Relaxed structures from a DFT study of SiH3N(CH3)2 adsorbed on Si-terminated C54-TiSi2(111) precovered with 17.6 Ti per nm²

They can include metastable forms and reference structures, such as a clean host or a free molecule. Learned potentials proposed many of the starting structures, and made any amorphous part.

A slab (C2H9NSi49Ti48, net moment 2.4 μB), relaxed in rev-vdW-DF2 with the first 30 atoms held:
109
Lattice="11.8869 0 0 -3.2621 11.4608 0 0 0 27.5" pbc="T T F"
Si 0.07 2.651 6
Si 6.014 2.651 6
Si 2.945 6.471 6
Si 8.889 6.471 6
Si -0.123 10.292 6
Si 5.82 10.292 6
Si 3.042 1.896 6.934
Si 8.986 1.896 6.934
Si -0.026 5.716 6.934
Si 5.917 5.716 6.934
Si 2.849 9.536 6.934
Si 8.792 9.536 6.934
Ti 5.072 0.384 7.256
Ti 11.016 0.384 7.256
Ti 2.004 4.204 7.256
Ti 7.947 4.204 7.256
Ti -1.065 8.024 7.256
Ti 4.879 8.024 7.256
Ti -0.968 3.448 8.19
Ti 4.975 3.448 8.19
Ti 1.907 7.269 8.19
Ti 7.85 7.269 8.19
Ti -1.162 11.089 8.19
Ti 4.782 11.089 8.19
Si 1.062 1.936 8.512
Si 7.005 1.936 8.512
Si 3.937 5.757 8.512
Si 9.88 5.757 8.512
Si 0.868 9.577 8.512
Si 6.812 9.577 8.512
Si 4.019 1.168 9.426
Si 9.967 1.171 9.43
Si 0.952 4.994 9.435
Si 6.901 4.997 9.432
Si -2.116 8.816 9.433
Si 3.831 8.811 9.439
Si 2.948 3.415 9.705
Si 8.904 3.416 9.717
Si -0.119 7.239 9.718
Si 5.829 7.24 9.73
Si 2.766 11.057 9.716
Si 8.7 11.062 9.721
Si -0.087 2.704 10.728
Si 5.886 2.694 10.708
Si 2.792 6.531 10.736
Si 8.742 6.53 10.726
Si -0.281 10.343 10.731
Si 5.68 10.333 10.725
Ti 1.961 1.205 11.003
Ti 7.927 1.193 11.011
Ti -1.097 5.036 11.02
Ti 4.842 5.016 10.996
Ti 1.766 8.856 11.013
Ti 7.726 8.858 11.023
Ti 4.938 0.341 11.849
Ti 1.864 4.185 11.842
Ti 7.821 4.209 11.842
Ti 10.871 0.371 11.87
Ti -1.198 8.02 11.863
Ti 4.753 8.003 11.884
Si 4.006 2.675 12.284
Si 9.956 2.715 12.368
Si 0.916 6.514 12.376
Si 6.89 6.569 12.385
Si -2.134 10.367 12.373
Si 3.841 10.358 12.355
Si 6.617 2.092 13.201
Si 3.505 5.965 13.156
Si 0.688 2.166 13.289
Si 9.517 5.936 13.28
Si 6.411 9.743 13.316
Si 0.447 9.76 13.308
Ti 2.747 0.693 13.619
Ti 5.711 4.471 13.595
Ti 2.565 8.336 13.601
Ti 8.543 8.336 13.642
Ti 8.714 0.695 13.69
Ti -0.257 4.501 13.691
Ti 8.538 3.638 14.32
Ti 2.823 3.672 14.332
Ti 2.42 11.2 14.318
Ti 5.446 7.34 14.434
Ti -0.479 7.439 14.353
Ti 8.349 11.264 14.358
Ti 4.615 2.076 14.905
Ti 10.538 2.218 14.964
Ti 7.567 6.045 14.954
Ti 4.443 9.824 14.967
Ti -1.49 9.913 14.998
Ti 1.644 5.979 15.084
H 3.369 5.112 15.517
Ti 7.139 1.738 15.695
Ti 10.281 5.27 15.722
Ti 1.298 9.029 15.696
Ti 7.2 9.046 15.714
Ti 1.318 1.785 15.756
Ti 5.164 4.434 16.04
Si 2.55 3.965 16.759
H 1.723 5.287 17.108
H 3.847 4.342 17.619
N 1.712 2.686 17.794
H 3.491 1.541 17.972
H -0.101 3.75 18.003
C 2.62 1.829 18.582
C 0.558 3.108 18.605
H 2.098 0.91 18.898
H -0.022 2.228 18.928
H 2.983 2.357 19.483
H 0.881 3.67 19.501

A slab (C2H9NSi49Ti48, net moment 3.4 μB), relaxed in rev-vdW-DF2 with the first 30 atoms held:
109
Lattice="11.8869 0 0 -3.2621 11.4608 0 0 0 27.5" pbc="T T F"
Si 0.07 2.651 6
Si 6.014 2.651 6
Si 2.945 6.471 6
Si 8.889 6.471 6
Si -0.123 10.292 6
Si 5.82 10.292 6
Si 3.042 1.896 6.934
Si 8.986 1.896 6.934
Si -0.026 5.716 6.934
Si 5.917 5.716 6.934
Si 2.849 9.536 6.934
Si 8.792 9.536 6.934
Ti 5.072 0.384 7.256
Ti 11.016 0.384 7.256
Ti 2.004 4.204 7.256
Ti 7.947 4.204 7.256
Ti -1.065 8.024 7.256
Ti 4.879 8.024 7.256
Ti -0.968 3.448 8.19
Ti 4.975 3.448 8.19
Ti 1.907 7.269 8.19
Ti 7.85 7.269 8.19
Ti -1.162 11.089 8.19
Ti 4.782 11.089 8.19
Si 1.062 1.936 8.512
Si 7.005 1.936 8.512
Si 3.937 5.757 8.512
Si 9.88 5.757 8.512
Si 0.868 9.577 8.512
Si 6.812 9.577 8.512
Si 4.024 1.169 9.434
Si 9.965 1.169 9.438
Si 0.949 4.989 9.432
Si 6.898 4.998 9.424
Si -2.114 8.817 9.432
Si 3.829 8.817 9.43
Si 2.952 3.414 9.714
Si 8.902 3.416 9.715
Si -0.115 7.232 9.71
Si 5.828 7.245 9.712
Si 2.765 11.061 9.725
Si 8.7 11.062 9.721
Si -0.091 2.688 10.712
Si 5.867 2.706 10.732
Si 2.785 6.516 10.72
Si 8.752 6.531 10.728
Si -0.26 10.35 10.724
Si 5.672 10.347 10.757
Ti 1.968 1.21 11.007
Ti 7.913 1.211 11.025
Ti -1.093 5.021 11.036
Ti 4.835 5.032 10.98
Ti 1.776 8.844 11.014
Ti 7.719 8.857 11.01
Ti 7.802 4.193 11.833
Ti -1.177 8.015 11.841
Ti 4.95 0.375 11.866
Ti 10.883 0.358 11.882
Ti 1.846 4.169 11.853
Ti 4.729 8.009 11.853
Si 3.979 2.703 12.326
Si 6.87 6.537 12.323
Si 9.982 2.73 12.38
Si 0.937 6.491 12.356
Si 3.812 10.35 12.381
Si -2.113 10.362 12.351
Si 0.653 2.095 13.278
Si 6.629 2.097 13.306
Si 3.493 5.901 13.259
Si 9.476 5.901 13.268
Si 0.509 9.771 13.283
Si 6.433 9.677 13.351
Ti 5.594 4.463 13.527
Ti 2.792 0.676 13.615
Ti 8.759 0.651 13.637
Ti 2.601 8.32 13.644
Ti 8.596 8.283 13.588
Ti -0.285 4.519 13.767
Ti 2.55 3.573 14.318
Ti 8.513 3.599 14.331
Ti 5.407 7.373 14.305
Ti -0.394 7.457 14.298
Ti 8.377 11.163 14.368
Ti 2.426 11.251 14.362
Ti 4.626 2.227 14.935
Ti 7.409 5.966 14.903
Ti 10.643 2.128 14.966
Ti 1.584 6.039 14.989
Ti -1.45 9.83 14.954
Ti 4.488 9.858 14.996
Ti 1.477 1.4 15.71
Ti 4.309 5.193 15.665
Ti 1.3 9.095 15.71
Ti 7.41 1.585 15.811
Ti 9.838 5.814 15.814
Ti 7.399 8.641 15.75
H 8.201 6.817 16.48
Si 9.291 3.442 16.681
H 10.58 2.467 16.901
H 9.878 4.675 17.524
N 8.128 2.513 17.766
H 6.794 4.148 17.875
H 9.37 0.814 18.044
C 7.168 3.34 18.52
C 8.693 1.454 18.628
H 6.313 2.728 18.854
H 7.88 0.831 19.036
H 7.649 3.791 19.409
H 9.262 1.886 19.472

A slab (C2H9NSi49Ti48, net moment 2.4 μB), relaxed in rev-vdW-DF2 with the first 30 atoms held:
109
Lattice="11.8869 0 0 -3.2621 11.4608 0 0 0 27.5" pbc="T T F"
Si 0.07 2.651 6
Si 6.014 2.651 6
Si 2.945 6.471 6
Si 8.889 6.471 6
Si -0.123 10.292 6
Si 5.82 10.292 6
Si 3.042 1.896 6.934
Si 8.986 1.896 6.934
Si -0.026 5.716 6.934
Si 5.917 5.716 6.934
Si 2.849 9.536 6.934
Si 8.792 9.536 6.934
Ti 5.072 0.384 7.256
Ti 11.016 0.384 7.256
Ti 2.004 4.204 7.256
Ti 7.947 4.204 7.256
Ti -1.065 8.024 7.256
Ti 4.879 8.024 7.256
Ti -0.968 3.448 8.19
Ti 4.975 3.448 8.19
Ti 1.907 7.269 8.19
Ti 7.85 7.269 8.19
Ti -1.162 11.089 8.19
Ti 4.782 11.089 8.19
Si 1.062 1.936 8.512
Si 7.005 1.936 8.512
Si 3.937 5.757 8.512
Si 9.88 5.757 8.512
Si 0.868 9.577 8.512
Si 6.812 9.577 8.512
Si 4.02 1.175 9.432
Si 9.968 1.17 9.439
Si 0.954 4.991 9.43
Si 6.896 4.99 9.426
Si -2.113 8.816 9.435
Si 3.827 8.814 9.435
Si 2.95 3.422 9.72
Si 8.903 3.416 9.713
Si -0.109 7.237 9.72
Si 5.825 7.238 9.706
Si 2.757 11.058 9.716
Si 8.704 11.059 9.732
Si -0.07 2.692 10.72
Si 5.857 2.704 10.728
Si 2.786 6.525 10.729
Si 8.76 6.516 10.71
Si -0.277 10.347 10.728
Si 5.672 10.352 10.738
Ti 1.975 1.216 11.023
Ti 7.904 1.215 11.011
Ti -1.085 5.013 11.014
Ti 4.835 5.028 11.001
Ti 7.717 8.838 11.009
Ti 1.774 8.856 11.017
Ti 7.816 4.166 11.845
Ti -1.192 8.026 11.849
Ti 4.739 8.006 11.842
Ti 4.935 0.377 11.855
Ti 10.891 0.359 11.888
Ti 1.858 4.191 11.867
Si 6.881 6.502 12.288
Si 4 2.721 12.363
Si 9.985 2.718 12.351
Si 0.942 6.53 12.373
Si 3.8 10.342 12.365
Si -2.124 10.38 12.395
Si 9.499 5.92 13.207
Si 6.378 9.782 13.185
Si 0.657 2.105 13.313
Si 6.59 2.123 13.29
Si 3.57 5.987 13.3
Si 0.498 9.763 13.286
Ti 2.787 0.696 13.64
Ti 8.709 0.7 13.603
Ti 5.622 4.511 13.599
Ti 8.588 8.286 13.624
Ti -0.292 4.519 13.704
Ti 2.614 8.335 13.663
Ti 2.595 3.621 14.345
Ti 8.57 3.562 14.308
Ti -0.452 7.462 14.336
Ti 5.686 7.495 14.334
Ti 2.398 11.272 14.325
Ti 8.329 11.167 14.44
Ti 7.48 5.877 14.901
Ti 10.586 2.184 14.969
Ti 4.646 2.271 14.985
Ti 1.552 6.046 14.972
Ti -1.447 9.861 14.974
Ti 4.487 9.814 15.097
H 6.171 8.855 15.606
Ti 1.454 1.419 15.715
Ti 7.42 1.419 15.678
Ti 4.25 5.49 15.741
Ti 10.005 5.573 15.698
Ti 1.316 9.123 15.724
Ti 7.992 8.213 16.051
Si 5.362 7.62 16.774
H 2.599 8.044 17.269
N 4.403 9.15 17.297
H 4.596 6.479 17.607
H 6.66 7.935 17.645
C 3.068 8.886 17.837
H 2.446 9.81 17.798
H 6.092 10.354 17.752
C 5.106 10.106 18.172
H 4.518 11.04 18.248
H 3.095 8.55 18.891
H 5.245 9.7 19.192

A slab (C2H9NSi49Ti48, net moment 3.7 μB), relaxed in rev-vdW-DF2 with the first 30 atoms held:
109
Lattice="11.8869 0 0 -3.2621 11.4608 0 0 0 27.5" pbc="T T F"
Si 0.07 2.651 6
Si 6.014 2.651 6
Si 2.945 6.471 6
Si 8.889 6.471 6
Si -0.123 10.292 6
Si 5.82 10.292 6
Si 3.042 1.896 6.934
Si 8.986 1.896 6.934
Si -0.026 5.716 6.934
Si 5.917 5.716 6.934
Si 2.849 9.536 6.934
Si 8.792 9.536 6.934
Ti 5.072 0.384 7.256
Ti 11.016 0.384 7.256
Ti 2.004 4.204 7.256
Ti 7.947 4.204 7.256
Ti -1.065 8.024 7.256
Ti 4.879 8.024 7.256
Ti -0.968 3.448 8.19
Ti 4.975 3.448 8.19
Ti 1.907 7.269 8.19
Ti 7.85 7.269 8.19
Ti -1.162 11.089 8.19
Ti 4.782 11.089 8.19
Si 1.062 1.936 8.512
Si 7.005 1.936 8.512
Si 3.937 5.757 8.512
Si 9.88 5.757 8.512
Si 0.868 9.577 8.512
Si 6.812 9.577 8.512
Si 4.022 1.171 9.435
Si 9.969 1.17 9.429
Si 0.954 4.995 9.432
Si 6.897 4.998 9.429
Si -2.114 8.812 9.433
Si 3.827 8.814 9.431
Si 2.956 3.416 9.717
Si 8.894 3.415 9.705
Si -0.116 7.242 9.717
Si 5.83 7.241 9.719
Si 2.753 11.059 9.718
Si 8.709 11.058 9.714
Si -0.068 2.706 10.735
Si 5.857 2.708 10.732
Si 2.797 6.521 10.715
Si 8.733 6.525 10.736
Si -0.268 10.341 10.733
Si 5.668 10.342 10.739
Ti 1.973 1.208 11.022
Ti 7.902 1.212 10.991
Ti -1.111 5.028 10.999
Ti 4.843 5.034 11.011
Ti 1.776 8.847 11.011
Ti 7.718 8.849 11.012
Ti 10.885 0.354 11.849
Ti 7.807 4.196 11.839
Ti 4.94 0.369 11.874
Ti 1.873 4.191 11.851
Ti -1.205 7.992 11.866
Ti 4.733 7.996 11.856
Si 9.937 2.691 12.324
Si 0.942 6.546 12.337
Si 3.778 10.327 12.344
Si 4.005 2.708 12.366
Si 6.881 6.533 12.377
Si -2.117 10.349 12.357
Si 0.647 2.066 13.291
Si 6.602 2.099 13.315
Si 3.526 5.905 13.279
Si 0.471 9.738 13.304
Si 6.409 9.704 13.278
Si 9.479 5.906 13.361
Ti 8.701 0.623 13.524
Ti -0.278 4.488 13.525
Ti 5.652 4.503 13.626
Ti 2.584 8.303 13.627
Ti 8.539 8.315 13.624
Ti 2.793 0.672 13.659
Ti 2.575 3.569 14.331
Ti 8.51 3.583 14.271
Ti -0.46 7.398 14.342
Ti 5.444 7.399 14.341
Ti 8.335 11.201 14.315
Ti 2.409 11.219 14.36
Ti 1.549 6.009 14.935
Ti 4.445 9.85 14.945
Ti 4.65 2.219 14.984
Ti 10.517 2.186 14.989
Ti 7.506 6.034 15.014
Ti -1.501 9.84 14.97
Ti 1.398 1.427 15.723
Ti 7.637 1.466 15.743
Ti 4.277 5.239 15.698
Ti 1.266 9.04 15.709
Ti 7.192 9.069 15.685
Ti 10.387 4.996 15.76
H 9.493 1.352 16.445
H 7.233 4.876 16.977
Si 9.404 3.005 17.184
H 7.847 2.64 17.342
H 7.937 6.547 17.262
N 9.255 4.886 17.581
C 7.93 5.476 17.61
H 9.869 2.575 18.553
H -0.771 4.917 18.591
H 7.487 5.492 18.626
C 10.108 5.355 18.685
H -1.682 6.453 18.662
H 9.699 5.05 19.666

A slab (C2H9NSi49Ti48, net moment 3.5 μB), relaxed in rev-vdW-DF2 with the first 30 atoms held:
109
Lattice="11.8869 0 0 -3.2621 11.4608 0 0 0 27.5" pbc="T T F"
Si 0.07 2.651 6
Si 6.014 2.651 6
Si 2.945 6.471 6
Si 8.889 6.471 6
Si -0.123 10.292 6
Si 5.82 10.292 6
Si 3.042 1.896 6.934
Si 8.986 1.896 6.934
Si -0.026 5.716 6.934
Si 5.917 5.716 6.934
Si 2.849 9.536 6.934
Si 8.792 9.536 6.934
Ti 5.072 0.384 7.256
Ti 11.016 0.384 7.256
Ti 2.004 4.204 7.256
Ti 7.947 4.204 7.256
Ti -1.065 8.024 7.256
Ti 4.879 8.024 7.256
Ti -0.968 3.448 8.19
Ti 4.975 3.448 8.19
Ti 1.907 7.269 8.19
Ti 7.85 7.269 8.19
Ti -1.162 11.089 8.19
Ti 4.782 11.089 8.19
Si 1.062 1.936 8.512
Si 7.005 1.936 8.512
Si 3.937 5.757 8.512
Si 9.88 5.757 8.512
Si 0.868 9.577 8.512
Si 6.812 9.577 8.512
Si 4.023 1.177 9.427
Si 9.964 1.172 9.434
Si 0.957 4.996 9.432
Si 6.895 4.994 9.431
Si -2.116 8.809 9.431
Si 3.831 8.816 9.436
Si 2.954 3.422 9.717
Si 8.9 3.417 9.717
Si -0.106 7.242 9.722
Si 5.824 7.239 9.72
Si 2.767 11.06 9.72
Si 8.702 11.055 9.712
Si -0.076 2.706 10.721
Si 5.862 2.697 10.725
Si 2.8 6.53 10.73
Si 8.74 6.52 10.727
Si -0.267 10.338 10.713
Si 5.666 10.348 10.737
Ti 1.966 1.206 10.997
Ti 7.912 1.211 11.027
Ti -1.095 5.032 11.012
Ti 4.843 5.028 11.014
Ti 7.713 8.847 11.004
Ti 1.79 8.861 11.036
Ti 4.918 0.368 11.837
Ti 10.892 0.367 11.852
Ti 1.866 4.197 11.857
Ti 7.803 4.175 11.851
Ti -1.199 7.998 11.855
Ti 4.74 8.02 11.866
Si 3.996 2.712 12.345
Si 6.869 6.515 12.338
Si -2.133 10.34 12.321
Si 9.96 2.712 12.352
Si 0.965 6.56 12.379
Si 3.843 10.387 12.418
Si 6.6 2.019 13.303
Si 0.655 2.104 13.282
Si 3.549 5.917 13.298
Si 9.477 5.889 13.275
Si 0.455 9.706 13.294
Si 6.421 9.73 13.306
Ti 2.763 0.67 13.581
Ti -0.269 4.507 13.624
Ti 5.667 4.456 13.626
Ti 8.539 8.292 13.589
Ti 8.791 0.692 13.679
Ti 2.627 8.327 13.679
Ti 2.572 3.59 14.325
Ti 8.526 3.59 14.314
Ti -0.514 7.384 14.337
Ti 5.488 7.382 14.322
Ti 8.365 11.214 14.307
Ti 2.308 11.189 14.37
Ti -1.528 9.836 14.931
Ti 4.603 2.178 14.954
Ti 10.596 2.231 14.972
Ti 7.525 6.006 14.953
Ti 1.584 6.052 14.975
Ti 4.519 9.858 15.059
H 8.623 0.169 15.496
Ti 1.461 1.403 15.686
Ti 4.355 5.201 15.701
Ti 10.273 5.212 15.704
Ti 7.276 8.981 15.694
Ti 7.29 1.494 15.787
Ti 1.126 9.115 15.813
Si 2.923 10.879 16.762
H 4.197 9.892 16.989
H 6.705 0.67 17.618
N 1.77 9.932 17.829
H 3.678 0.092 17.914
H 3.037 8.258 18.125
C 0.783 10.743 18.564
C 2.328 8.875 18.696
H -0.074 10.121 18.869
H 1.514 8.231 19.067
H 1.235 11.193 19.468
H 2.858 9.309 19.564

A slab (Si48Ti48, net moment 4.7 μB), relaxed in rev-vdW-DF2 with the first 30 atoms held:
96
Lattice="11.8869 0 0 -3.2621 11.4608 0 0 0 27.5" pbc="T T F"
Si 0.07 2.651 6
Si 6.014 2.651 6
Si 2.945 6.471 6
Si 8.889 6.471 6
Si -0.123 10.292 6
Si 5.82 10.292 6
Si 3.042 1.896 6.934
Si 8.986 1.896 6.934
Si -0.026 5.716 6.934
Si 5.917 5.716 6.934
Si 2.849 9.536 6.934
Si 8.792 9.536 6.934
Ti 5.072 0.384 7.256
Ti 11.016 0.384 7.256
Ti 2.004 4.204 7.256
Ti 7.947 4.204 7.256
Ti -1.065 8.024 7.256
Ti 4.879 8.024 7.256
Ti -0.968 3.448 8.19
Ti 4.975 3.448 8.19
Ti 1.907 7.269 8.19
Ti 7.85 7.269 8.19
Ti -1.162 11.089 8.19
Ti 4.782 11.089 8.19
Si 1.062 1.936 8.512
Si 7.005 1.936 8.512
Si 3.937 5.757 8.512
Si 9.88 5.757 8.512
Si 0.868 9.577 8.512
Si 6.812 9.577 8.512
Si 4.022 1.174 9.432
Si 9.965 1.173 9.431
Si 0.954 4.994 9.432
Si 6.897 4.994 9.432
Si -2.116 8.814 9.431
Si 3.828 8.813 9.432
Si 2.954 3.419 9.717
Si 8.898 3.418 9.717
Si -0.114 7.24 9.717
Si 5.83 7.239 9.718
Si 2.761 11.059 9.717
Si 8.705 11.06 9.718
Si -0.077 2.703 10.725
Si 5.867 2.704 10.727
Si 2.798 6.524 10.727
Si 8.742 6.523 10.726
Si -0.27 10.344 10.728
Si 5.675 10.343 10.727
Ti 1.968 1.21 11.011
Ti 7.912 1.209 11.01
Ti -1.099 5.03 11.011
Ti 4.843 5.03 11.01
Ti 1.775 8.85 11.011
Ti 7.719 8.85 11.011
Ti 4.934 0.364 11.857
Ti 10.877 0.366 11.856
Ti 1.865 4.185 11.857
Ti 7.809 4.186 11.854
Ti -1.203 8.006 11.857
Ti 4.741 8.005 11.856
Si 4.007 2.712 12.349
Si 3.814 10.351 12.349
Si 9.951 2.713 12.351
Si 0.939 6.533 12.351
Si 6.884 6.532 12.351
Si -2.131 10.353 12.351
Si 0.66 2.089 13.29
Si 6.605 2.089 13.288
Si 3.536 5.909 13.288
Si 9.479 5.907 13.288
Si 0.468 9.729 13.29
Si 6.413 9.727 13.289
Ti 2.789 0.67 13.622
Ti 8.732 0.669 13.619
Ti -0.28 4.491 13.624
Ti 5.663 4.491 13.618
Ti 2.594 8.312 13.62
Ti 8.54 8.309 13.625
Ti 2.592 3.582 14.326
Ti 8.532 3.58 14.325
Ti -0.479 7.402 14.327
Ti 5.465 7.401 14.327
Ti 2.398 11.223 14.326
Ti 8.339 11.222 14.326
Ti 4.639 2.207 14.961
Ti 10.579 2.206 14.96
Ti 1.57 6.026 14.96
Ti 7.512 6.024 14.961
Ti -1.5 9.847 14.961
Ti 4.446 9.846 14.96
Ti 1.459 1.411 15.703
Ti 7.402 1.407 15.7
Ti 4.333 5.228 15.701
Ti 10.274 5.231 15.703
Ti 1.266 9.05 15.702
Ti 7.209 9.049 15.702
